First-principles data

Formula & Space group & System & Functional & Specific surface energy [J/m^2] \\
\hline
ScHfN & P3m1 & (10-13) surface & DFT (r2SCAN) & 1.76 \\
triclinic MoCd$_3$Hg$_8$Te$_{12}$(011) slab & #1 & - & r²SCAN+rVV10 & 0.33 \\
tetragonal Al$_2$Pd$_5$Y(001) slab & #139 & - & DFT (r2SCAN) & 1.62 \\
trigonal Bi$_2$Sr$_2$Se$_5$(0001) slab & #164 & - & r²SCAN+rVV10 & 0.15 \\